ScCu2Si (001) surface (Cmcm, orthorhombic), 6.3 Å film / r²SCAN+D3(BJ)-ATM / density of electronic states g(E) within roughly 0.2 eV on either side of the Fermi level: 0.552 states/eV per atom
NbCo3, (0001) surface slab, about 14 Å thick, with Ir for the outermost Co / r2SCAN meta-GGA / density of electronic states g(E) within roughly 0.2 eV on either side of the Fermi level: 0.866 states/eV per atom
MoSiC2 (R3m), (11-20) surface, 4.6 Å film / GGA-PBEsol / density of electronic states g(E) within roughly 0.2 eV on either side of the Fermi level: 0.441 states/eV per atom
Au3Cu2, (001) surface slab, about 13 Å thick ({111} on the underlying tetragonal axes), with Ag for the outermost Au / HSE06 hybrid DFT (remark: doubtful) / density of electronic states g(E) within roughly 0.2 eV on either side of the Fermi level: 0.253 states/eV per atom
NiCuAl3, (11-20) surface slab, about 8 Å thick, with In for the outermost Al / HSE06 hybrid DFT (remark: doubtful) / density of electronic states g(E) within roughly 0.2 eV on either side of the Fermi level: 0.416 states/eV per atom
Zr4TaC4 (I4/m), (100) surface, 7.3 Å film / GGA-PBEsol / density of electronic states g(E) within roughly 0.2 eV on either side of the Fermi level: 0.396 states/eV per atom
Ca2Ir2Al3 (C2/m, monoclinic) / r2SCAN meta-GGA / density of electronic states g(E) within roughly 0.2 eV on either side of the Fermi level: 0.434 states/eV per atom
Cu3Ge (tricopper germanide) (Pm-3m, cubic), (311) surface, 11.0 Å film / GGA-PBEsol / density of electronic states g(E) within roughly 0.2 eV on either side of the Fermi level: 0.338 states/eV per atom
CaVGe3 (P63/mmc), (11-20) surface, 12.3 Å film / GGA-PBEsol / density of electronic states g(E) within roughly 0.2 eV on either side of the Fermi level: 0.484 states/eV per atom
CsCl-type ScAg (110) surface, 14.4 Å film / r²SCAN+rVV10 / density of electronic states g(E) within roughly 0.2 eV on either side of the Fermi level: 0.905 states/eV per atom
La3AuZn2 (110) surface (P4/mmm, tetragonal), 10.5 Å film / HISS / density of electronic states g(E) within roughly 0.2 eV on either side of the Fermi level: 0.621 states/eV per atom
Ba2Sr2Zn, (001) surface slab, about 13 Å thick (on the ordered crystal's own axes) / HSE06 hybrid DFT / density of electronic states g(E) within roughly 0.2 eV on either side of the Fermi level: 1.001 states/eV per atom
Ta3WMn2, (101) film, about 12 Å thick ({310} on the underlying cubic axes), with Fe for the outermost Mn / HISS / density of electronic states g(E) within roughly 0.2 eV on either side of the Fermi level: 0.358 states/eV per atom / electron spin polarization in an energy window around EF: 9.35 % / maximum local spin moment: 2.908 μ_B
SrCuAs, (11-20) surface slab, about 8 Å thick (on the ordered crystal's own axes), with Bi for the outermost As / TM / density of electronic states g(E) within roughly 0.2 eV on either side of the Fermi level: 0.349 states/eV per atom
Zr2AuAl2 (P4/mbm), (100) surface, 9.8 Å film / GGA-PBEsol / density of electronic states g(E) within roughly 0.2 eV on either side of the Fermi level: 0.700 states/eV per atom
Hf4TiC2N3 (010) surface (Immm, orthorhombic), 9.0 Å film / HSE06 hybrid DFT / density of electronic states g(E) within roughly 0.2 eV on either side of the Fermi level: 0.179 states/eV per atom